- (CH₃)₃CNH₂* → CH₃C(CH₂)(CH₃)NH₂* + H* on Ru(0001) precovered with 2.9 tmm nm⁻², 1.02 nm² cell, tmm: trimethylenemethane: harmonic transition-state theory on rev-vdW-DF2 (remark: this method missed its lab check on clean surfaces' barriers; may be too fast, as any rise to the separated fragments isn't counted) decadic logarithm of the forward rate coefficient in s⁻¹ at 200 °C 1.2, decadic logarithm of the forward rate coefficient in s⁻¹ at 300 °C 2.8, decadic logarithm of the forward rate coefficient in s⁻¹ at 400 °C 3.9, log10 of the reactive uptake coefficient at 300 °C, excluding site blocking by the layer -10.4
- the reaction Ir(C2H4)(Cp)* → Ir(Cp)* + C2H4* on Ir(211): harmonic transition-state theory on rev-vdW-DF2 (remark: this method missed its lab check on barriers; an adsorbate's ring lies on the surface, and has nearly left its metal) decadic logarithm of the forward rate coefficient in s⁻¹ at 200 °C 11.1, decadic logarithm of the forward rate coefficient in s⁻¹ at 300 °C 11.5, decadic logarithm of the forward rate coefficient in s⁻¹ at 400 °C 11.9